Simulation summary

At the PBEsol+DMFT level, a neutral Mo-on-Pt antisite (site 5 of 5) in MoCoPt14 in P4/mmm (32-atom cell) shows a maximum PM-phase persistent d-shell moment of 1.829 μ_B and a largest equal-time local magnetic moment of any d shell of 2.002 μ_B.

According to PBEsol, the Pd-In compound Pd3In in Pmmn, orthorhombic has an electronic density of states near the Fermi level (within about 0.4 eV) of 0.535 states/eV per atom.

At the r2SCAN level, perovskite rubidium copper trifluoride(100) in I4/mcm, tetragonal (film 8.8 angstroms in thickness) shows a work function φ of 6.0 eV.

At the HSE06 level, the Zn_Al defect (next to 2 Al, 4 B and 8 Fe) in iron aluminum boride Fe4Al3B2 in P4/mmm, tetragonal (1 in every 12 substituted) shows an electronic density of states near the Fermi level (within about 0.4 eV) of 0.216 states/eV per atom.